DFT results

Q: What does harmonic transition-state theory on optB88-vdW//rev-vdW-DF2 give for the reaction CH3C(C)CHCC* → CH3C(C)CHC* + C* on Ru(0001) precovered with 11.8 O per nm² (1.02 nm² cell) (remark: the same calculation in rev-vdW-DF2 missed its lab check on clean surfaces' barriers)?
A: The log10(kf/s⁻¹) at 200 °C is -7.0, the log10(kf/s⁻¹) at 300 °C is -3.5, the log10(kf/s⁻¹) at 400 °C is -1.1 and the log10 of the backward rate constant in site⁻¹ s⁻¹ at 300 °C and unit coverages is 3.6.